Calculations on tin at the indium position adjacent to carbon at the oxygen position (SnIn–CO) in c-In2O3 (in its lowest form at each charge) with DD-r2SCAN (remark: the pair may not be bound; its two charges lie on unlike sites or axes; not checked against measurements) yield a transition level above valence band (+2/0) of 2.73 eV, a pressure coefficient of the transition level's height above the valence band (+2/0) of -4 meV/GPa and a pressure coefficient of the transition level's depth below the conduction band (+2/0) of 39 meV/GPa.
Calculations on chromium at the zinc position (CrZn) in MgZn3Se4 (space group P-43m) (an ordered alloy) with r2SCAN with HSE06 band edges (remark: less sure for a partly filled d or f shell; a charge may not be stable; the host's gap may be too narrow; this method missed its lab check) yield a transition level above valence band (+2/+1) of 0.10 eV and a transition level below conduction band (+2/+1) of 2.53 eV.
Calculations on titanium at the gallium position (TiGa) in CuAu-type InGaAs2 (net spin 0 μB at charge +1 and 1 μB at charge 0) with HISS (remark: one charge would lose its carrier to a band; this method missed its lab check) yield a transition level above valence band (+1/0) of -0.07 eV and a transition level below conduction band (+1/0) of 1.01 eV.
With HSE06 hybrid DFT, we obtain for Zr on Si's site next to a vacancy of O in α-quartz SiO2 (space group P3221) (net spin 1 μB at charge +1 and 0 μB at charge 0) (remark: one charge is never the lowest (negative U)) a transition level above valence band (+1/0) of 2.70 eV and a transition level below conduction band (+1/0) of 5.12 eV.
With HSE06 hybrid DFT, we obtain for Pt on Al's site in luzonite Ga3AlAs4 (space group P-43m) (an ordered alloy) (remark: spin-orbit coupling matters here, and is left out; less sure for a partly filled d or f shell; a lower state may be missing) a transition level above valence band (+1/0) of 0.39 eV, a transition level below conduction band (+1/0) of 1.28 eV, a transition level above valence band (0/-1) of 0.80 eV, a transition level below conduction band (0/-1) of 0.88 eV, a transition level above valence band (-1/-2) of 1.34 eV and a transition level below conduction band (-1/-2) of 0.33 eV.
With r2SCAN meta-GGA, we obtain for In on Si's site next to Pt on Si's site in diamond cubic Si (space group Fd-3m) (in its lowest form at each charge) a transition level above valence band (+1/0) of 0.29 eV, a pressure coefficient of the transition level's height above the valence band (+1/0) of -1 meV/GPa and a pressure coefficient of the transition level's depth below the conduction band (+1/0) of -17 meV/GPa.
With r2SCAN with HSE06 band edges, we obtain for Ag on Y's site in YAl3N4 (space group Cm) (an ordered alloy) (remark: less sure for a partly filled d or f shell; the host's gap may be too narrow) a transition level above valence band (+2/0) of 0.89 eV, a transition level below conduction band (+2/0) of 2.82 eV, a transition level above valence band (0/-1) of 1.65 eV, a transition level below conduction band (0/-1) of 2.06 eV, a transition level above valence band (-1/-2) of 2.35 eV and a transition level below conduction band (-1/-2) of 1.36 eV.
Calculations on an interstitial of B within the atomic layer of free-standing single-layer InSe with HSE06 hybrid DFT (remark: the defect holds the carrier little better than the perfect sheet does; such values missed their lab check) yield a transition level above valence band (+2/+1) of -0.51 eV, a transition level below conduction band (+2/+1) of 2.78 eV and a transition level relative to the vacuum level (+2/+1) of -6.95 eV.
With DD-r2SCAN, we obtain for lithium at the magnesium position adjacent to aluminum at the magnesium position (LiMg–AlMg) in MgO (in its lowest form at each charge) (remark: not checked against measurements) a transition level above valence band (+1/0) of 1.07 eV, a pressure coefficient of the transition level's height above the valence band (+1/0) of -11 meV/GPa and a pressure coefficient of the transition level's depth below the conduction band (+1/0) of 76 meV/GPa.
Calculations on an oxygen vacancy adjacent to nitrogen at the oxygen position (VO–NO) in monoclinic Ga2O3 (on the O site with 3 Ga neighbours at a mean 1.91 Å and the O site with 4 Ga neighbours at a mean 2.01 Å, net spin 0 μB at charge +1 and 1 μB at charge 0, in a metastable form at charge +1) with HISS (remark: one charge is never the lowest (negative U); this method missed its lab check) yield a transition level above valence band (+1/0) of 4.20 eV and a transition level below conduction band (+1/0) of 1.19 eV.
Calculations on interstitially incorporated Co in amorphous Si4O5N2 (mean over cells' lowest sites) with PBEsol on r2SCAN geometries (remark: not checked against measurements; a learned potential made the glass; charge or spin leaves the guest in some cells) yield a transition level above valence band (+1/0) of 1.92 eV and a transition level above valence band (0/-1) of 3.07 eV.
Calculations on Pd on Mo's site in 2H-MoSe2 (space group P63/mmc) with G0W0 from r2SCAN + r2SCAN+rVV10 relaxation energies (remark: less sure for a partly filled d or f shell; not converged with the cell's size; not checked against measurements) yield a transition level above valence band (0/-1) of 0.62 eV.
With HSE06 hybrid DFT, we obtain for boron at the zirconium position (BZr) in monoclinic ZrO2 (remark: the host's gap may be too narrow; not checked against measurements) a transition level above valence band (+3/+2) of 0.38 eV and a transition level below conduction band (+3/+2) of 4.91 eV.
With G0W0 from r2SCAN + r2SCAN+rVV10 relaxation energies, we obtain for a platinum interstitial (Pt_i) in CdI2-type HfS2 (remark: a lower state may be missing; not converged with the cell's size; spin-orbit coupling matters here, and is left out; less sure for a partly filled d or f shell; a charge may not be stable; not checked against measurements) a transition level above valence band (+4/+3) of 0.28 eV.
Calculations on interstitial O in Al2SbAs (space group P-4m2) (an ordered alloy) with HSE06 hybrid DFT (remark: a lower state may be missing; spin-orbit coupling matters here, and is left out; this method missed its lab check) yield a transition level above valence band (-1/-2) of 0.80 eV and a transition level below conduction band (-1/-2) of 0.55 eV.
Calculations on a phosphorus interstitial (P_i) in Al8SbAs7 (space group F-43m) (an ordered alloy) with DD-RSH-CAM (remark: a lower state may be missing; the guest may have taken a host atom's site; a charge may not be stable; this method missed its lab check) yield a transition level above valence band (+3/+1) of 0.12 eV and a transition level below conduction band (+3/+1) of 1.66 eV.
With DD-RSH-CAM, we obtain for interstitial Zn in rhombohedral LaAlO3 (space group R-3c) (remark: a lower state may be missing; r2SCAN misplaces the host's 4f levels; the host's gap may be too wide; this method missed its lab check) a transition level above valence band (+2/+1) of 5.04 eV, a transition level below conduction band (+2/+1) of 1.37 eV, a transition level above valence band (+1/0) of 5.60 eV, a transition level below conduction band (+1/0) of 0.82 eV, a transition level above valence band (0/-1) of 5.90 eV and a transition level below conduction band (0/-1) of 0.52 eV.
With DD-r2SCAN, we obtain for nitrogen at the oxygen position adjacent to calcium at the yttrium position (NO–CaY) in bixbyite Y2O3 (in its lowest form at each charge) (remark: its two charges lie on unlike sites or axes; not checked against measurements) a transition level above valence band (+1/-1) of 2.75 eV, a pressure coefficient of the transition level's height above the valence band (+1/-1) of 7 meV/GPa and a pressure coefficient of the transition level's depth below the conduction band (+1/-1) of 22 meV/GPa.
With HSE06 (relaxed in HSE06), we obtain for substitutional N at the O site in a-InGaZnO with In:Ga:Zn = 2:1:3 (at an O site originally bonded to Ga at 1.86 Å, Zn at 1.95 Å, Ga at 1.95 Å) (remark: a learned potential made the glass; not checked against measurements, and a related check on crystals missed; one site in one model; the glass itself moved as HSE06 relaxed it) a transition level above valence band (+1/-1) of 1.72 eV.
Calculations on interstitial Al in As2Se3 (space group C2/m) with HSE06 + a hydrogenic model with r2SCAN's band mass (remark: a lower state may be missing; this method missed its lab check) yield a transition level above valence band (+1/0) of 1.02 eV and a transition level below conduction band (+1/0) of 0.00 eV.
Calculations on rhodium at the hafnium position (RhHf) in HfZrO4 (space group Pc) (net spin 1 μB at charge -4 and 0 μB at charge -5, in a metastable form at charge -4) with HISS (remark: it has rearranged away from the named sites; one charge is never the lowest (negative U); this method missed its lab check) yield a transition level above valence band (-4/-5) of 5.49 eV and a transition level below conduction band (-4/-5) of 1.01 eV.
Calculations on strontium at the tungsten position (SrW) in WO3 (space group P2_1/c) with DD-RSH-CAM yield a transition level above valence band (+4/+2) of 1.69 eV, a transition level below conduction band (+4/+2) of 2.17 eV, a transition level above valence band (+2/0) of 1.92 eV, a transition level below conduction band (+2/0) of 1.94 eV, a transition level above valence band (0/-2) of 2.30 eV and a transition level below conduction band (0/-2) of 1.56 eV.
With HSE06 hybrid DFT, we obtain for niobium at the aluminum position (NbAl) in ScAl7N8 (space group Cm) (an ordered alloy, on the 2a site with 4 N neighbours at a mean 1.91 Å) (remark: less sure for a partly filled d or f shell; the host's gap may be too narrow) a transition level above valence band (+2/+1) of 2.83 eV, a transition level below conduction band (+2/+1) of 2.52 eV, a transition level above valence band (+1/0) of 3.50 eV, a transition level below conduction band (+1/0) of 1.85 eV, a transition level above valence band (0/-1) of 4.74 eV and a transition level below conduction band (0/-1) of 0.61 eV.
Calculations on a phosphorus interstitial (P_i) in B4C (space group Cm) with DD-RSH-CAM (remark: a lower state may be missing; this method missed its lab check) yield a transition level above valence band (+3/+1) of 0.60 eV, a transition level below conduction band (+3/+1) of 3.42 eV, a transition level above valence band (+1/0) of 1.37 eV and a transition level below conduction band (+1/0) of 2.65 eV.